LAK gives hexagonal close-packed Re (structure optimized with r2SCAN) (remark: the lattice has imaginary phonons at 295 K in one or more functionals) a product ρλ of resistivity and mean free path (constant mean free path, along a) of 7.95 ×10⁻¹⁶ Ω m², a product ρλ of resistivity and mean free path (constant mean free path, along c) of 4.65 ×10⁻¹⁶ Ω m² and a product ρλ of resistivity and mean free path (constant mean free path, from the conductivity's mean over directions) of 6.43 ×10⁻¹⁶ Ω m².
r2SCAN+rVV10 on rescaled rev-vdW-DF2 geometries gives outward diffusion of F at the Si-terminated TaSi2(10-12) surface (1.0 F atoms/nm², from its most stable site 2.15 to 4.3 Å deep to that up to 2.15 Å deep) (remark: not checked against measurements; a host atom moved far off its site; the saddle leads to a state with a displaced host atom) an overall barrier (without zero-point energy) of 0.76 eV.
r2SCAN+rVV10 gives one Li atom on free-standing pristine monolayer 1T-ZrS2 (where it lands) a Bader charge of Li of 0.91 e and a shortest Li-S distance of 2.39 Å.
DFT (PBEsol) predicts that Sc-substituted AlN in the zinc blende structure, with a Sc cation site fraction of 66.7% (relaxed lattice parameters and positions (zero stress), one Sc₃₂Al₁₆N₄₈ SQS, no configurational averaging) (remark: not checked against measurements) has an energy relative to the rock salt phase of 374.7 meV per formula unit.
r2SCAN+rVV10 predicts that the reaction Ru(tmm)(CO)3 → C7H5O3Ru* + H* (by C-H scission; Ru(tmm)(CO)3 = tricarbonyl(trimethylenemethane)ruthenium) at a full inhibitor layer of acetylacetone (enol) (bound by Hacac → C5H7O2* + ½ H2; 3.3 per nm²) on bare Mo(110) (1.54 nm² cell) has a Bader charge of the reacting Mo atom at the transition state of 0.34 e, a Bader charge of the reacting C atom at the transition state of -0.47 e and a Bader charge of the reacting H atom at the transition state of -0.15 e.
transition-state theory on rev-vdW-DF2//r2SCAN+rVV10 predicts that (benzene)(1,3-cyclohexadiene)ruthenium adsorbed on a full inhibitor layer of bis(dimethylamino)dimethylsilane (bound by SiMe2(NMe2)2 + H* → SiC4H12N* + C2H7N; 2.1 per nm²) on a-SiO₂ slab with 4.1 surface OH per nm² (surface cell area 1.45 nm², p = 10 Pa) (remark: not checked against measurements; one patch of a glass that a learned potential made; the slab has a lower form; with estimated vibrations) has a log10 of the equilibrium fractional coverage by the intact molecule, ignoring reactions (250 °C) of -8.2.
rev-vdW-DF2//r2SCAN+rVV10 gives bare buckled-dimer Si(100), p(2×2) cell, following fluorine adsorption to 6.8 × 10¹⁴ cm⁻² (periodic surface cell, 1.18 nm² in area) (remark: r2SCAN+rVV10 missed its lab check on level shifts) a shift of the vacuum level from the unmodified surface (against the potential deep in the slab) of 1.24 eV.
scalar-relativistic PBE0 predicts that a free pair of neutral silver and osmium atoms (lowest-energy state found, zero impact parameter, as a function of c.m. collision energy) (remark: not checked against measurements) has a distance of closest approach (at 300 eV) of 0.969 Å, a distance of closest approach (at 1000 eV) of 0.736 Å and a distance of closest approach (at 3000 eV) of 0.542 Å.
r2SCAN meta-GGA predicts that H interstitial in amorphous In-Ga-Zn-O (In:Ga:Zn = 1:3:6) (154-atom cell, configuration 2, Fermi energy at the conduction band edge, ½H₂ reference) (remark: a learned potential made the glass; not checked against measurements) has a formation energy at the most stable site (charge +1) of -1.08 eV, a formation energy at the most stable site (charge -1, counting only the hydride at -1) of 0.63 eV and a formation energy at the most stable site (charge -1, as a hydroxyl beside two trapped electrons) of 0.19 eV.
ωB97M-V//ωB97X-D3(BJ) predicts that the dissociation of gas-phase SiH₂(OSiH₃)⁺ into SiH(OSiH₃)⁺ and H (remark: not checked against measurements) has a dissociation energy at 0 K of 3.72 eV.
r2SCAN meta-GGA predicts that the F interstitial next to an Al dopant on a Ga site in ZnGaInO₄ in P2/m, monoclinic (Ga and Zn ordered in rows, charge -1, atom: F with 1 Al at 1.82 Å, 2 Zn at 2.00 Å and 2 O at 2.27 Å, part of the defect) has a Bader charge of F (ground state) of -0.84 e.
optB88-vdW//rev-vdW-DF2 gives SiI₄ bound to the silicon-terminated (101̄1) face of hexagonal-phase MoSi₂ (remark: the same calculation in rev-vdW-DF2 missed its lab check) an adsorption energy (negative if bound) of -0.88 eV and a formation energy (against HI(g), SiH4(g) and H2(g)) of -3.61 eV.
ωB97X-D3(BJ) gives gaseous VCl2 (name: vanadium dichloride) a harmonic wavenumber (mode 1 of 4 in ascending order) of 36 cm-1, a harmonic wavenumber (mode 2 of 4 in ascending order) of 40 cm-1, a harmonic wavenumber (mode 3 of 4 in ascending order) of 336 cm-1 and a harmonic wavenumber (mode 4 of 4 in ascending order) of 493 cm-1.
HSE06 (relaxed in HSE06) predicts that interstitial H in amorphous Ga-Zn oxide (Ga:Zn = 1:1) (remark: a learned potential made the glass; not checked against measurements; the RPA puts such levels lower in energy) has a standard deviation over sites of the transition level (+1/-1, counting only the hydride at -1) of 0.18 eV.
HSE06 ΔSCF on r2SCAN geometries predicts that a Ga atom (neighbours O at 1.80, 1.88, 1.88 and 1.92 Å; nearest metal In at 2.91 Å) in amorphous oxide with a metal composition of In:Ga:Zn = 5:1:3 (pristine structure from quench run 1) (remark: not checked against measurements; a learned potential made the glass) has a core-level Ga 2p binding-energy shift (relative to its element's mean in the defect-free film) of 0.16 eV.
HSE06 hybrid DFT predicts that V_O with added F near the a-Al₂O₃/a-InGaZnO₄ interface (distance from interface 1 into the amorphous Al₂O₃: 2.0 Å) (remark: one site in one model; a lower structure may be missing; not checked against measurements) has a binding energy (positive if bound) relative to interstitial F 4.2 Å into the amorphous Al2O3 (Fermi level at the VBM of amorphous InGaZnO4) of 2.20 eV, a binding energy (positive if bound) relative to interstitial F 4.2 Å into the amorphous Al2O3 (Fermi level at mid-gap of amorphous InGaZnO4) of 2.20 eV and a binding energy (positive if bound) relative to interstitial F 4.2 Å into the amorphous Al2O3 (Fermi level at the CBM of amorphous InGaZnO4) of 2.20 eV.
RPBE predicts that dangling bond on a germanium atom with two Ge and one O nearest neighbors, in the vicinity of the GeO₂/Ge(001) interface (0.9 Å into the Ge from interface 1, total charge 0, reaction: Ge• + H2O → Ge-OH + H) (remark: one path at one site in one model; the released atom ends up bonded, not free; an end point may not be fully relaxed; the path dips below its start; not checked against measurements) has an energy of the initial state relative to the neutral dangling bond alone and H2O in the gas of 0.78 eV.
ωB97X-D3(BJ) gives gaseous ZnMe2(NH3) (name: amminedimethylzinc) a Hirshfeld charge on the Zn atom of 0.41 e, a Hirshfeld charge on each methyl ligand of -0.29 e and a Hirshfeld charge on the ammine ligand of 0.18 e.
r2SCAN on r2SCAN+rVV10 geometries predicts that the reaction Si-C + HF → Si-F + H-C of one molecule with one Si-C bond in hydrogenated amorphous silicon carbonitride (SiCN:H) with 21% H (modelled as Si46N32C26H28) (at one 1.91 Å bond picked as typical, with the attacked Si bonded to 2 N and 2 C, and the leaving C to 1 H and 3 Si at angles of 97°, 112° and 127° to the bond) (remark: the same calculation in r2SCAN+rVV10 missed its lab check on reaction energies; the glass is a bond-switching model; this glass's gap and easiest reactions may be those of defects) has a reaction energy (from the free gas and the empty glass, negative if favourable) of 0.59 eV.
r2SCAN+rVV10 predicts that initially bare RuAl(110), after adsorbing 23.9 H per nm² (1.00 nm² cell) (remark: r2SCAN+rVV10's magnetism here may be an artefact) has a mean Bader charge (added H bonded to 1 Ru) of -0.19 e and a mean H-Ru bond length (added H bonded to 1 Ru) of 1.611 Å.
HSE06+rVV10 on r2SCAN+rVV10 geometries gives free-standing monolayer 1H-MoS₂ with a 21.8°, Mo-Mo-bonded 5-7 tilt boundary and one adsorbed Na atom (remark: the same calculation in r2SCAN+rVV10 missed its lab check) a binding energy (at its deepest site, against the free atom, positive if bound) of 3.06 eV, an energy relative to the free atom (at the transition state for passing through) of 1.53 eV, an energy relative to an adatom on the pristine sheet (at its deepest site) of -1.60 eV and an energy relative to an adatom on the pristine sheet (at the transition state for passing through) of 3.00 eV.
r2SCAN+rVV10//rev-vdW-DF2 predicts that cyclo[CH(O)CHCHCHCH](ads) + O(ads) → cyclo[CCH(O)CHCHCH](ads) + OH(ads) on Ru(101̄5) (remark: not checked against measurements) has a reaction energy (each species adsorbed separately) of 0.16 eV.
PBEsol on r2SCAN+rVV10 geometries predicts that a free-standing (001) film of 2 cation layers cut from polar orthorhombic (Pca21) HfO2 (polar axis c, 1×2 cell, with 1 × (O²⁻ added on the positive face and O²⁻ taken off on the negative face) per 52 Å² cell, faces named by its polarization as cut) (remark: not checked against measurements; the film left that phase as it relaxed, and what it became depends on the search; rough, as the bare film leaves this phase) has an energy change from the bare film (per pair of charges put on the faces, negative if favorable) of -0.281 eV.
ωB97M-V//r2SCAN+rVV10 predicts that the reaction O-H* + O-Si(OEt)3* → (O)2Si(OEt)2* + EtOH (later ligand exchange; following O-H* + Si(OEt)4 → O-Si(OEt)3* + EtOH; the grafted Si is bonded to one O of the surface) on hydroxylated α-Al₂O₃(0001) with 15.3 bridging OH/nm² (slab model with a 1.37 nm² lateral cell) (remark: not checked against measurements) has a reaction energy (to the separated products) of 1.11 eV, a reaction energy (to the separated products, at the best site found) of 1.04 eV, a reaction energy (to the adsorbed products, before desorption) of 0.38 eV and a desorption energy of the gaseous product of 0.73 eV.
r2SCAN+rVV10 predicts that the reaction [C5H13O2Si]* + Ru(tmm)(CO)3 → [C5H13O2Si]Ru(tmm)(CO)2* + CO (Ru(tmm)(CO)3 = tricarbonyl(trimethylenemethane)ruthenium) at a full inhibitor layer of trimethoxy(propyl)silane (bound by Si(nPr)(OMe)3 + H* → SiC5H13O2* + CH4O; 1.8 per nm²) on TiN(111) capped by 1 ML O in the next-layer N positions, with one in three O bearing H (1.62 nm² of surface per supercell) has a Bader charge of the reacting O atom at the transition state of -1.41 e, a Bader charge of the reacting Ru atom at the transition state of 0.86 e and a Bader charge of the reacting C atom at the transition state of 1.15 e.
r2SCAN-D4//ωB97X-D3(BJ) gives the gas-phase reaction MoF6 + SiH(NH2)3 → MoHF5 + SiF(NH2)3 (second reactant: a molecular model of a hydride on nitride; surface modeled: silicon nitride) (remark: not checked against measurements) a reaction enthalpy at 298 K of -29.1 kJ/mol.
r2SCAN+rVV10 predicts that Zr(NEtMe)4 adsorbed on bare CoSi2(111), ending in a Si-Co-Si trilayer (coverage 0.91 per nm², intact) has a deformation energy of the surface of 0.30 eV, a deformation energy of the adsorbate of 3.44 eV, an interaction energy of the deformed adsorbate and surface of -7.55 eV and a nonlocal dispersion term of the adsorption energy of -1.50 eV.
r2SCAN+rVV10 predicts that (Mg, Si)-codoped AlN in the rocksalt structure (4.17% and 4.17% of cation sites, respectively) (relaxed lattice parameters and positions (zero stress), one Al₄₄Mg₂Si₂N₄₈ SQS, no configurational averaging) has an effective coordination number of Al of 6.0, a mean bond length of Al of 2.017 Å, an effective coordination number of Si of 6.0, a mean bond length of Si of 1.937 Å, an effective coordination number of Mg of 6.0 and a mean bond length of Mg of 2.099 Å.
rev-vdW-DF2 with HSE06 band edges predicts that a Ru dopant on a B site in h-BN in P6₃/mmc, hexagonal (chemical potentials referenced to the elemental phases) (remark: not converged with the cell's size; not checked against measurements) has a formation energy with Fermi level in mid gap of 7.73 eV and a most stable charge with Fermi level in mid gap of 0.00 e.
optB88-vdW//rev-vdW-DF2 predicts that atomic Si overlayer on Ti₅Si₃(0001) with both Si and Ti exposed (slab area 1.44 × 10⁻¹⁴ cm² per cell) (remark: not checked against measurements; its magnetic state may differ from rev-vdW-DF2's; the program warned about an electronic state) has a mean formation energy per adsorbate (2.1 per nm², against SiH4(g) and H2(g)) of -0.34 eV, a mean formation energy per adsorbate (4.2 per nm², against SiH4(g) and H2(g)) of -0.27 eV, a mean formation energy per adsorbate (6.3 per nm², against SiH4(g) and H2(g)) of -0.26 eV and a mean formation energy per adsorbate (16.7 per nm², against SiH4(g) and H2(g)) of -0.26 eV.
BEEF-vdW on rev-vdW-DF2 geometries predicts that an ordered monolayer of the sulfonic acid C10H5F17O3S (R-SO3H → RSO3* + ½ H2, R = 1H,1H,2H,2H-perfluorodecyl) on bare W(110) surface (2.36 × 10¹⁴ molecules/cm², 1 per cell) (remark: not checked against measurements) has a reaction energy per molecule (from the uncoated surface and the gas, negative if favourable) of -2.81 eV and a work function of the uncoated surface of 5.05 eV.
HSE06 hybrid DFT gives wurtzite GaN containing 33.3 at.% ytterbium relative to total cations (relaxed lattice parameters and positions (zero stress), one Ga₃₂Yb₁₆N₄₈ SQS, no configurational averaging) (remark: this method missed its lab check; 4f levels left out) a calculated band gap (counting any defect levels) of 3.09 eV.